Calculated properties

amorphous SiO2, one CH4 molecule, at one cell's bottleneck, in a ring of 9 Si and 9 O atoms, centred 2.59 Å from the nearest atom of the undisturbed glass, closest contact H to O 2.31 Å; r2SCAN+rVV10 (remark: a learned potential made the glass); hopping distance for the barrier crossing: 3.6 Å; largest net atomic displacement in the glass network on barrier crossing: 0.2 Å; barrier height of that single hop above the higher of its two minima, at coarser numerical settings: 0.16 eV; energy barrier for that single jump from its lower-energy side at coarser settings: 0.45 eV
organosilicate glass (SiCOH) with CH3/Si = 2/3 (Si27C18O45H54 model), one H2 molecule, at one cell's bottleneck, in a ring of 11 Si and 11 O atoms, centred 1.8 Å from the nearest atom of the undisturbed glass, closest contact H to O 2.29 Å; r2SCAN+rVV10 (remark: the glass is a bond-switching model; the top is approximate, as no saddle converged); hopping distance for the barrier crossing: 4.3 Å; largest net atomic displacement in the glass network on barrier crossing: 1.8 Å; barrier height of that single hop above the higher of its two minima, at coarser numerical settings: 0.12 eV; energy barrier for that single jump from its lower-energy side at coarser settings: 0.19 eV
P-doped silica glass (PSG, atomic P/Si = 1/8, Si32P4O74 supercell), one N2 molecule, at one cell's bottleneck, in a ring of 9 Si, 1 P and 10 O atoms, centred 2.15 Å from the nearest atom of the undisturbed glass, closest contact N to O 2.56 Å; r2SCAN+rVV10 (remark: the glass is a bond-switching model); hopping distance for the barrier crossing: 6.6 Å; largest net atomic displacement in the glass network on barrier crossing: 0.2 Å; barrier height of that single hop above the higher of its two minima, at coarser numerical settings: 0.73 eV; energy barrier for that single jump from its lower-energy side at coarser settings: 1.02 eV
amorphous SiOCN with 11% H (modelled as Si40O40N18C10H14), one Cl2 molecule, at one cell's bottleneck, in a ring of 11 Si, 1 C, 3 N and 7 O atoms, centred 2.12 Å from the nearest atom of the undisturbed glass, closest contact Cl to H 2.46 Å; r2SCAN+rVV10 (remark: the glass is a bond-switching model; for the intact gas, which may also react with the glass); hopping distance for the barrier crossing: 2.9 Å; largest net atomic displacement in the glass network on barrier crossing: 0.2 Å; barrier height of that single hop above the higher of its two minima, at coarser numerical settings: 0.16 eV; energy barrier for that single jump from its lower-energy side at coarser settings: 0.59 eV